{"compound": "O vacancy near the interface of SiO2 on relaxed Si0.25Ge0.75(001)", "system": "0.1 Å into the Si0.25Ge0.75 from interface 1, total charge 0, reaction: Si-Si + H2 → Si-H + H-Si", "method": "r²SCAN+rVV10", "remark": "one path at one site in one model; the reactants have a lower arrangement; not checked against measurements", "ΔE‡ (forward) [eV]": 1.50, "reaction energy, ΔE [eV]": -0.16}
{"compound": "normally bonded O atom near the interface of amorphous Al2O3 on bixbyite In2O3(001)", "system": "1.1 Å into the amorphous Al2O3 from interface 2, total charge +1, reaction: O-H → H on another O, sought towards the channel's middle", "method": "HSE06", "remark": "one path at one site in one model; not checked against measurements", "ΔE‡ (forward) [eV]": 0.25, "backward barrier [eV]": 0.38, "reaction energy, ΔE [eV]": -0.13}
{"compound": "an N vacancy near the interface of Al2O3 on Al0.25Ga0.75N(0001)", "system": "4.0 Å into the Al0.25Ga0.75N from interface 1, the Ga face, (0001), of Al0.25Ga0.75N against Al2O3, total charge +2, reaction: H in the N vacancy → the vacancy + H on a nearby anion", "method": "r²SCAN", "remark": "one path at one site in one model; not checked against measurements", "ΔE‡ (forward) [eV]": 2.28}
{"compound": "normal O site near the interface of an amorphous SiO2 film on amorphous InGaZnO4", "system": "3.3 Å into the amorphous InGaZnO4 from interface 1, total charge +1, reaction: O-H → H on another O, sought towards the channel's middle", "method": "HSE06", "remark": "one path at one site in one model; may include a change elsewhere in the stack; not checked against measurements", "ΔE‡ (forward) [eV]": 0.34}
{"compound": "normal O site near the interface of an amorphous Al2O3 film on amorphous InGaZn4O7", "system": "0.2 Å into the amorphous Al2O3 from interface 1, total charge +1, reaction: O-H → H on another O, sought towards the channel's middle", "method": "r²SCAN", "remark": "one path at one site in one model; the reactants have a lower arrangement; not checked against measurements", "ΔE‡ (forward) [eV]": 0.87, "reaction energy, ΔE [eV]": -0.38}
{"compound": "a regular Al-O bond near the interface of amorphous Al2O3 on amorphous In3GaZn2O8", "system": "2.8 Å into the amorphous Al2O3 from interface 2, total charge 0, reaction: Al-O + H2O → Al-OH + H-O", "method": "r²SCAN+rVV10", "remark": "one path at one site in one model; the bonds that change differ from those named; may include a change elsewhere in the stack; not checked against measurements", "ΔE‡ (forward) [eV]": 0.51, "backward barrier [eV]": 0.18, "reaction energy, ΔE [eV]": 0.34}
{"compound": "Si DB (Si_3 back-bonded) near SiO2/Si0.75Ge0.25(001), with Si0.75Ge0.25 strained to Si", "system": "0.8 Å into the Si0.75Ge0.25 from interface 2, total charge 0, reaction: Si• + HCl → Si-Cl + H", "method": "LC-ωPBE", "remark": "one path at one site in one model; the released atom ends up bonded, not free; not checked against measurements", "ΔE‡ (forward) [eV]": 0.70, "backward barrier [eV]": 1.58, "reaction energy, ΔE [eV]": -0.88}
{"compound": "As dangling bond with one As, one Ga and one In back-bond near the Al2O3/As-terminated In0.5Ga0.5As(001) interface", "system": "1.3 Å into the In0.5Ga0.5As from interface 1, the upper As-terminated (001) face of In0.5Ga0.5As against Al2O3, total charge 0, reaction: As-H + H′2 → As-H′ + HH′", "method": "r²SCAN", "remark": "one path at one site in one model; not checked against measurements", "ΔE‡ (forward) [eV]": 2.14, "backward barrier [eV]": 1.68, "reaction energy, ΔE [eV]": 0.46}
{"compound": "an O vacancy near the interface of amorphous HfO2 on amorphous InGaZnO4", "system": "1.1 Å into the amorphous HfO2 from interface 1, total charge +1, reaction: H in the O vacancy → the vacancy + H on a nearby anion", "method": "HISS", "remark": "one path at one site in one model; an end point may not be fully relaxed; may include a change elsewhere in the stack; not checked against measurements", "ΔE‡ (forward) [eV]": 2.87}
{"compound": "N DB with two Si back bonds near the Si3N4/GaN interfaces on the polar faces", "system": "2.4 Å into the amorphous Si3N4 from interface 2, the N face, (000-1), of GaN against Si3N4, total charge 0, reaction: N• + H2 → N-H + H", "method": "HISS", "remark": "one path at one site in one model; the released atom ends up bonded, not free; not checked against measurements", "ΔE‡ (forward) [eV]": 1.04}
{"compound": "Si dangling bond back-bonded to two Si and one O near the SiO2/Si(001) interface", "system": "1.2 Å into the Si from interface 1, total charge 0, reaction: Si• + H2 → Si-H + H", "method": "LC-ωPBE", "remark": "one path at one site in one model; the released atom ends up bonded, not free; the same calculation in HSE06 missed its lab check", "ΔE‡ (forward) [eV]": 0.90, "backward barrier [eV]": 1.42, "reaction energy, ΔE [eV]": -0.52}
{"compound": "Ge-centred dangling bond with Si₂Ge back-bonds near the SiO2/Si0.5Ge0.5(001) interface with Si0.5Ge0.5 at its own relaxed lattice constant", "system": "0.9 Å into the Si0.5Ge0.5 from interface 1, total charge 0, reaction: Ge• + H2 → Ge-H + H", "method": "r²SCAN", "remark": "one path at one site in one model; the released atom ends up bonded, not free; the same calculation in HSE06 missed its lab check", "ΔE‡ (forward) [eV]": 1.37, "backward barrier [eV]": 1.20, "reaction energy, ΔE [eV]": 0.17}